Calculated properties

HgMgZn2Te4 in Pm
functional: PBEsol
density: 5.857 g/cm³
mean distance to the nearest neighbour: 2.664 Å
lattice constant a: 6.250 Å
lattice constant b: 4.417 Å
lattice constant c: 8.893 Å
β of the conventional cell: 90.07 °

Au<sub>6</sub>CuAl<sub>2</sub> in Fmmm, (001) face, 12.4 Å thick film
functional: EAM (force field)
surface energy: 0.99 J/m²

Rh<sub>2</sub>Sn<sub>3</sub> in P6<sub>3</sub>/mmc, (11-20) face, 8.3 Å thick film
functional: r²SCAN
surface energy: 1.15 J/m²

MoRuCoAl<sub>9</sub> in P1, neutral vacancy on the Al sublattice (V<sub>Al</sub>) (site 4 of 5), cell size N<sub>atoms</sub> = 36
functional: PBEsol
mean outward shift of the defect site's first shell of neighbours: -0.064 Å
largest shift of a host atom: 0.287 Å

NaHgPO4 in Cmcm, F substituting for O (site 2 of 2), 1 in 16
functional: GAM
remark: doubtful: it includes the strain energy of another functional's geometry
substitution energy: -0.66 eV

MgAg3ZnGa in P21/m, (100) surface, 14.8 Å film
functional: rMS-RPBEl
work function: 3.97 eV

Ti<sub>3</sub>Au<sub>5</sub> in P4/mmm, (110) face, 9.6 Å thick film
functional: r²SCAN
remark: doubtful
density of states within about 0.2 eV of the Fermi level: 0.600 states/eV per atom
spin polarisation near the Fermi level: 5.29 %
largest spin moment on one atom: 1.345 μB

HgCaI2 (11-20) surface in R-3m, d_slab = 6.6 Å
functional: PET-OMat-S (machine-learned potential)
surface energy: 0.16 J/m²

GaAl3N2As2 in Pm, Sn substituting for Al (site 1 of 3), 1 in 12
functional: r²SCAN
substitution energy: 2.31 eV

ordered Sc<sub>0.375</sub>In<sub>0.375</sub>Ga<sub>0.25</sub>N in P2/m, neutral vacancy on the Sc sublattice (V<sub>Sc</sub>) (site 2 of 2), cell size N<sub>atoms</sub> = 32
functional: LDA
remark: doubtful
calculated widest gap near the Fermi level: 1.268 eV

ZrNi<sub>8</sub>Zn<sub>3</sub> in P3m1, neutral vacancy on the Ni sublattice (V<sub>Ni</sub>) (site 1 of 4), cell size N<sub>atoms</sub> = 36
functional: PBEsol
density of states within about 0.4 eV of the Fermi level: 0.993 states/eV per atom

TiMoSi in P-62m, (10-10) face, 11.9 Å thick film
functional: r²SCAN
mean distance to the nearest neighbour: 2.515 Å
distance between the film's outermost nuclei: 10.24 Å
shortest distance between two atoms: 2.424 Å